Simulation summary

BaLa2O2 (I4/mmm) was studied in PBEsol, where its energy of formation equals -2.27 eV/atom.
In2O3 (Cmc21) (+3% biaxial strain in the (001) plane, other dimensions held) was studied in HSE06 (remark: doubtful), where its hole mass (harmonic mean over directions) equals 3.303 m_e.
Within r2SCAN, tetragonal niobium(IV) oxide (I4_1/amd) (biaxially strained by -3% in the (001) plane) is found to have a density of states within about 0.2 eV of the Fermi level of 0.196 states/eV per atom, an energy relative to the unstrained cell of 55.48 meV/atom and a mean in-plane stress, positive in tension of -26.73 GPa.
Within PBEsol, trigonal Ba2MnZnO2SeS (P3m1) (in the unit cell of Sr2MnZnO2SeS) is found to have a largest spin moment on one atom of 4.137 μB.